{"formula": "SiO₂ (amorphous, ordinary density, from bond switching)", "case": "reaction Si-O + HF → Si-F + H-O of one molecule with one Si-O bond, for one representative 1.61 Å Si–O bond, attacked Si coordinated by 4 O, leaving O by 2 Si, Si–O–Si angle 141°", "xc": "transition-state theory on r2SCAN+rVV10", "remark": "not checked against measurements; the glass is a bond-switching model; the highest of 2 saddles; no tunnelling or back reaction", "log10 of the prefactor in s⁻¹ (including the zero-point term, 900 °C)": 12.0}
{"formula": "In3S4", "sg": "Fd-3m", "case": "r2SCAN structure", "xc": "r2SCAN with spin–orbit coupling", "ballistic conductance per area (across the (001) plane) [×10¹⁵ S/m²]": 0.295, "ballistic conductance per area (across the (110) plane) [×10¹⁵ S/m²]": 0.317, "ballistic conductance per area (across the (111) plane) [×10¹⁵ S/m²]": 0.326}
{"formula": "a free-standing (110) film of 8 cation layers cut from cubic (Fm-3m) HfO2", "case": "with 3 H2O taken up on each face per 36 Å² cell", "xc": "r2SCAN+rVV10", "remark": "not checked against measurements; the film left that phase as it relaxed, and what it became depends on the search; some molecules are loosely bound and turn easily; sensitive to the arrangement of H", "effective coordination number in cation layer 1 (counted from the face with the higher vacuum level)": 6.1, "effective coordination number in cation layer 2 (counted from the face with the higher vacuum level)": 6.6, "effective coordination number in cation layer 3 (counted from the face with the higher vacuum level)": 6.8, "effective coordination number in cation layer 4 (counted from the face with the higher vacuum level)": 6.8, "effective coordination number in cation layer 5 (counted from the face with the higher vacuum level)": 6.8, "effective coordination number in cation layer 6 (counted from the face with the higher vacuum level)": 6.8}
{"formula": "H₃PO₄-aided aqueous reaction of water with the SiO₂ model cluster Si(OSiH₃)₂(OCH₃)-OSiH₃ that breaks the Si–O bond", "case": "3 added explicit waters, c(etchant) = 1 mol/L, along the associative path", "xc": "PBE0-D3(BJ)/SMD//B3LYP-D4", "remark": "this method missed its lab check", "Gibbs energy of the third intermediate relative to the separated reactants (adduct, 25 °C) [kJ/mol]": 67.3, "Gibbs energy of the fourth transition state relative to the separated reactants (Si-O breaks and 3 H transfers, 25 °C) [kJ/mol]": 100.8, "Gibbs energy of the product complex relative to the separated reactants (25 °C) [kJ/mol]": 33.1}
{"formula": "pristine Co(0001)", "case": "surface Co atom (bonded to 9 Co, and to Br of the adsorbate; 0.1 Å above the adsorbate-free surface's top heavy atom; one of 3 alike) beside reacted HBr (split into Br (on Co) and H (on Co)), at a coverage of 1.19/nm²", "xc": "PBEsol ΔSCF on r2SCAN+rVV10 geometries", "remark": "its calibration, in a metal, may not carry over; other products may be lower; about the mean of a spin-split line", "core-level Co 2p3/2 binding energy (from the Fermi level, calibrated to one measured line) [eV]": 778.14}
{"formula": "bulk CoCl2", "sg": "R-3m", "case": "etch reaction CoCl2(s) + H2(g) → CoHCl(g) + HCl(g)", "xc": "HSE06-D3(BJ)//r2SCAN+rVV10", "remark": "only r2SCAN+rVV10 has a lab check's verdict; a structure isn't fully relaxed", "overall reaction energy per atom removed [eV]": 3.93}
{"formula": "clean TiN(100)", "case": "reaction aniline → C6H6N* + H* (by C-H scission, with the H going to the surface's N), 1.16 nm² of surface per supercell", "xc": "r2SCAN+rVV10", "H-N distance at the transition state (a bond that the reaction forms) [Å]": 1.22, "C-H distance at the transition state (a bond that the reaction breaks) [Å]": 1.53, "lower bound on the transition state's imaginary frequency [cm-1]": 1024}
{"formula": "(100) surface of HfF₄", "case": "ligand transfer F* + Al(CH3)3 → CH3* + AlF(CH3)2, which hands CH3 to a top Hf atom (originally bonded to 6 F), periodic surface cell, 1.52 nm² in area", "xc": "HSE06-D3(BJ)//r2SCAN+rVV10", "remark": "not checked against measurements", "adsorption energy before reaction (negative if bound) [eV]": -1.41, "reaction energy (from the separated reactants to the separated products) [eV]": 0.15, "reaction energy (from the separated reactants to the adsorbed products, before desorption) [eV]": -1.66, "desorption energy of the gaseous product [eV]": 1.81}
{"formula": "Si(100)-(2×1), with one Cl on each dimer atom", "case": "etch step (*Ge)2SiCl2 + Cl(g) → (*Ge)SiCl3 + *Ge• (Cl• breaking the Si-Ge back bond, from the Si side; once the site has reacted with 1 Cl2; Ge in place of two of the site's Si neighbours), 1.18 nm² cell", "xc": "HSE06-D3(BJ)//r2SCAN+rVV10 with a CCSD(T) cluster correction", "remark": "not checked against measurements; includes the strain of a crowded layer; without the halogen atom's spin-orbit coupling", "adsorption energy before reaction (negative if bound) [eV]": -0.22}
{"formula": "a-InGaZnO (In:Ga:Zn = 1:1:4)", "case": "Zn atom (bonded to 4 O; 3.98 Å from the defect) at interstitial H (charge -1; as H on metal; nearest metals Zn at 1.6 Å, Zn at 1.7 Å, Zn at 2.9 Å, Ga at 3.2 Å and In at 3.5 Å)", "xc": "HSE06 on r2SCAN geometries", "remark": "such values missed their lab check; a learned potential made the glass; usually not the lowest form at this charge; includes a lasting rearrangement of the glass", "quadrupole coupling C_Q of ⁶⁷Zn [MHz]": 24.6}
{"formula": "clean AlN(10-10)", "case": "C atom (in C5H7O2; bonded to O and 2 C, and to N of the surface) of reacted acetylacetone (enol) (split into C5H7O2 (on Al and N) and H (on N)), at a coverage of 1.08/nm²", "xc": "HSE06 ΔSCF on r2SCAN+rVV10 geometries", "remark": "its lab check passed, but had no case like this; other products may be lower", "core-level C 1s binding energy (from the vacuum level of the adsorbate-free surface, calibrated to one measured line) [eV]": 291.63}
{"formula": "the reaction SiI2* → SiI* + I* on Si-terminated C54-TiSi2(111)", "xc": "optB88-vdW//rev-vdW-DF2", "remark": "the same calculation in rev-vdW-DF2 missed its lab check", "activation barrier from the adsorbed reactant [eV]": 0.40, "energy of the transition state relative to the gas-phase reactant [eV]": -1.78}
{"formula": "orthorhombic nickel monosilicide", "sg": "Pnma", "case": "Pd–vacancy pair moving on the Ni sublattice, path: the lowest for long-range travel", "xc": "PBEsol", "remark": "a rival form or path lies close; not checked against measurements", "lowest principal value of the saddle's elastic dipole less the ground state's orientation average (positive if it expands the crystal) [eV]": 2.3, "middle principal value of the saddle's elastic dipole less the ground state's orientation average (positive if it expands the crystal) [eV]": 5.8, "highest principal value of the saddle's elastic dipole less the ground state's orientation average (positive if it expands the crystal) [eV]": 8.4}
{"formula": "amorphous InGaZnO4 of low density (5.53 g/cm³)", "case": "Zn atom (bonded to 4 O at 1.92 to 2.04 Å), defect-free, quenched sample 7", "xc": "r2SCAN with semicore states", "remark": "such values missed their lab check; a learned potential made the glass", "quadrupole coupling C_Q of ⁶⁷Zn [MHz]": -9.3}
{"formula": "S vacancy near the interface of amorphous HfO₂ on monolayer WS₂", "case": "1.5 Å into the 2D WS₂ monolayer from interface 1, 3 W nearest neighbours", "xc": "TASK", "remark": "one site in one model; the same calculation in HSE06 missed its lab check", "effective correlation energy U (charge -1) [eV]": 0.61}
{"formula": "dissociation of adsorbed CH₃CH₂CH₂CH into CH₃CH₂CH₂C* and H* on Al-terminated RuAl(100)", "xc": "r2SCAN+rVV10//rev-vdW-DF2", "remark": "the same calculation in rev-vdW-DF2 missed its lab check", "activation barrier from the adsorbed reactant [eV]": 1.38}
{"formula": "gaseous AlH2(OH)", "case": "name: dihydrido(hydroxo)aluminium", "xc": "binary-encounter-Bethe (BEB) theory on Hartree-Fock orbitals with an ωB97M-V threshold", "remark": "not checked against measurements", "total electron-impact ionization cross section at 12 eV [Å²]": 0.126, "total electron-impact ionization cross section at 15 eV [Å²]": 0.713, "total electron-impact ionization cross section at 20 eV [Å²]": 2.04, "total electron-impact ionization cross section at 30 eV [Å²]": 3.82, "total electron-impact ionization cross section at 50 eV [Å²]": 5.13, "total electron-impact ionization cross section at 70 eV [Å²]": 5.38}
{"formula": "fluorite calcium difluoride", "case": "N on the F site", "xc": "DD-RSH-CAM", "remark": "a further charge may be stable", "lowest stable charge [e]": -2}
{"formula": "amorphous Ga-Zn oxide (Ga:Zn = 5:1)", "case": "O atom (bonded to 2 Ga and 1 Zn at 1.83 to 1.96 Å), defect-free, quenched sample 2", "xc": "LAK on r2SCAN geometries", "remark": "such values missed their lab check; a learned potential made the glass", "quadrupole coupling C_Q of ¹⁷O [MHz]": 4.80}
{"formula": "isolated system of one neutral copper atom and one neutral osmium atom", "case": "zero of energy at infinitely separated atoms, lowest electronic state obtained", "xc": "scalar-relativistic MP2", "remark": "not checked against measurements; lacks spin-orbit coupling, which matters here; less sure, as one determinant describes the pair poorly", "interaction energy (1.6 Å apart) [eV]": 8.406}
{"formula": "amorphous Ga-Zn-O with Ga:Zn = 2:1", "case": "O atom (neighbours Ga at 1.85 Å (which has 3 O), Ga at 1.87 Å (4 O), Ga at 1.99 Å (5 O); 3.48 Å from the defect) at an O vacancy (charge +1; the missing O was bonded to 2 Ga and 1 Zn; nearest metals Ga at 1.8 Å, Zn at 2.4 Å, Ga at 3.0 Å, Ga at 3.1 Å and Ga at 3.2 Å)", "xc": "HSE06 on r2SCAN geometries", "remark": "a learned potential made the glass; this form is never the stable one in HSE06", "net s spin on the atom (in its PAW sphere) [electrons]": 0.007, "net p spin on the atom (in its PAW sphere) [electrons]": 0.046}
{"formula": "clean Si₀.₇₅Ge₀.₂₅(001)-(2×1) with ain-plane = a_Si (ε = −1.0%)", "case": "reaction GeH4(g) → GeH3* + H* (dissociative adsorption) at the two atoms of one dimer (bare Si and bare Si), slab model with a 2.36 nm² lateral cell", "xc": "r2SCAN+rVV10", "remark": "one random arrangement of the alloy", "length of the new Ge-Si bond in the product [Å]": 2.37, "length of the new H-Si bond in the product [Å]": 1.49}
{"formula": "gaseous Cu(hfac)(vtms)", "case": "name: (hexafluoroacetylacetonato)(vinyltrimethylsilane)copper", "xc": "B2GP-PLYP-D3(BJ)//ωB97X-D3(BJ)", "remark": "not checked against measurements", "vertical electron affinity [eV]": 0.70, "adiabatic electron affinity [eV]": 1.36, "anion vertical detachment energy [eV]": 1.68}
{"formula": "a-InGaZnO (In:Ga:Zn = 1:2:1)", "case": "O atom (bonded to 2 Ga and 2 Zn; to 2 Ga and 1 Zn without the defect; 3.56 Å from the defect) at an O vacancy holding two H (charge +2; as one H on metal and a hydroxyl; the missing O was bonded to 1 In, 2 Ga and 1 Zn; nearest metals Ga at 1.7 Å, Ga at 2.2 Å, In at 2.4 Å, Zn at 2.5 Å and Zn at 3.6 Å)", "xc": "LAK on r2SCAN geometries", "remark": "such values missed their lab check; a learned potential made the glass", "quadrupole coupling C_Q of ¹⁷O [MHz]": 3.96}